Simulation summary

compound & case & method & remark & result \\
\hline
PtCl₂(CO)₂···SiCl₃ pre-reaction complex for gas-phase abstraction leading to PtCl(CO)₂ + SiCl₄ & 2S+1 = 2 & ωB97X-D3(BJ) & - & entropy relative to the separated reactants at 298 K and 1 bar -167.6 J/(mol K); Pt–Si distance for the extra bond between the two reactants 2.33 angstrom; order of the additional platinum-silicon bond between the two reacting species from Mayer analysis 0.82; sum of Hirshfeld atomic charges Σq over the fragment from reactant 1 0.10 e; N$_α$ − N$_β$ on the first reactant fragment 0.93 \\
isolated neutral H–Sc diatomic system & energetically most favorable electronic state identified & scalar-relativistic r2SCAN & - & energy separation of the two lowest-lying electronic configurations found at an internuclear distance of 0.25 Å 0.09 eV; energy separation of the two lowest-lying electronic configurations found at an internuclear distance of 0.3 Å 0.04 eV; energy separation of the two lowest-lying electronic configurations found at an internuclear distance of 0.35 Å 0.01 eV; energy separation of the two lowest-lying electronic configurations found at an internuclear distance of 0.4 Å 0.04 eV; energy separation of the two lowest-lying electronic configurations found at an internuclear distance of 0.45 Å 0.12 eV; energy separation of the two lowest-lying electronic configurations found at an internuclear distance of 0.5 Å 0.25 eV \\
isolated neutral Mg–Rb diatomic system & spin treatment: unrestricted, state: lowest found & scalar-relativistic ωB97M-V & unlike r2SCAN's & number of excess majority-spin electrons at a distance of 0.7 Å 1 \\
H-elimination step cyclo[C(CHCH)CHCHCHCH]* → cyclo[C(CHC)CHCHCHCH]* + H* on an Ni(111) slab & - & harmonic transition-state theory on rev-vdW-DF2 & this method missed its lab check on barriers & log10 of the forward rate coefficient in s⁻¹ at 200 °C 8.1; log10 of the forward rate coefficient in s⁻¹ at 300 °C 9.0; log10 of the forward rate coefficient in s⁻¹ at 400 °C 9.6; lg(k$_{rev}$/s⁻¹) at 300 °C, site-normalised, unit coverages 8.1 \\